{"compound": "NiAuIn2", "space_group": "P-3m1", "system": "(11-20) face, spin-unpolarized", "method": "r2SCAN", "E_vac − EF [eV]": 4.34}
{"compound": "ZrNbN2", "space_group": "P4/mmm", "system": "(110) face", "method": "r2SCAN", "E_vac − EF [eV]": 2.56}
{"compound": "K3Nb2S11", "space_group": "C2/c", "method": "r2SCAN+rVV10", "magnetic moment [μB per atom]": 0.00}
{"compound": "Ag2In2Se3S", "space_group": "C2", "system": "substitutional Cd impurity at the In site", "method": "the study of a defect (r2SCAN+rVV10, against HSE06's band edges)", "ΔEf of the defect at midgap under optimal growth conditions for its formation [eV]": 0.67}
{"compound": "ordered HgTe0.2S0.8", "space_group": "I-4m2", "system": "(118) face", "method": "r2SCAN+rVV10", "surface energy [J/m2]": 0.33}
{"compound": "calcium pyrotantalate (Ca2Ta2O7)", "space_group": "Imma", "method": "HSE06", "magnetic moment [μB per atom]": 0.00}
{"compound": "CrVO3", "space_group": "R3c", "method": "r2SCAN+U", "density [g/cm^3]": 5.05, "ΔE vs. competing phases [meV atom⁻¹]": 8}
{"compound": "Ni6O7", "space_group": "P-1", "method": "r2SCAN+U", "density [g/cm^3]": 6.22, "ΔE vs. competing phases [meV atom⁻¹]": 56}
{"compound": "Ag3Zn", "space_group": "Cmce", "system": "(201) face", "method": "r2SCAN", "remark": "on (201), O next to Ag and Zn, H to Ag", "kinetic barrier to dissociation of surface-bound H2O with the r2SCAN meta-GGA [eV]": 1.16, "H2O dissociation barrier starting from the gas-phase molecule at the r2SCAN level [eV]": 0.87, "DFT-r2SCAN energy of side-by-side H2O dissociation products [eV]": 0.08, "ETS(H2O dissociation, r²SCAN) [eV]": 0.869}
{"compound": "Na2MgGeTe4", "space_group": "I-42m", "method": "r2SCAN", "elastic shear modulus [GPa]": 6, "Young's modulus (Y) [GPa]": 17}
{"compound": "HgZn3Te4", "space_group": "Pmn21", "method": "the Wannier-Mott model (on r2SCAN's masses and permittivity)", "remark": "by the Wannier-Mott model", "theoretical electron–hole binding energy counted in the optical gap E_opt [eV]": 0.01}
{"compound": "VCr2C2", "space_group": "Cmcm", "system": "(011) face", "method": "r2SCAN", "surface energy [J/m2]": 2.22}